Computed values

Task: estimate the PBEsol on HSE06 geometries result for interstitial Fe in zinc-blende SiGe (space group F-43m) (an ordered alloy, charge +1, spin 3/2, about C3v symmetry, nucleus: Ge with 4 Si at 2.40 to 2.44 Å and 1 Fe at 2.84 Å, 2.84 Å from the atom with the most spin, mean of 3 alike) (remark: the isotropic part lacks core polarization).
Answer: isotropic hyperfine coupling A_iso of the ⁷³Ge nucleus -3.28 MHz and anisotropic ⁷³Ge hyperfine coupling constant b (A∥ = a + 2b) 0.29 MHz

Q: What does r²SCAN on HSE06 geometries give for a vacancy of Ge next to interstitial O in diamond-cubic Ge (space group Fd-3m) (at the measured lattice, charge -1, spin 1/2, about Cs symmetry, nucleus: Ge with 4 Ge at 2.45 to 2.49 Å, 4.3 Å from the atom with the most spin) (remark: probably depends on the cell's size; sensitive to the k-mesh; the isotropic part lacks core polarization)?
A: The isotropic hyperfine coupling A_iso of the ⁷³Ge nucleus is -17.5 MHz and the anisotropic ⁷³Ge hyperfine coupling constant b (A∥ = a + 2b) is -1.79 MHz.

Q: What does hybrid DFT (HSE06) give for the Vac(O) defect in rutile GeO₂ (charge +1, spin 1/2, about C2v symmetry, nucleus: Ge with 5 O at 1.78 to 1.85 Å, 3.7 Å from the atom with the most spin) (remark: this charge is never the stable one; the isotropic part lacks core polarization)?
A: The isotropic hyperfine coupling A_iso of the ⁷³Ge nucleus is -13.6 MHz and the anisotropic ⁷³Ge hyperfine coupling constant b (A∥ = a + 2b) is -1.05 MHz.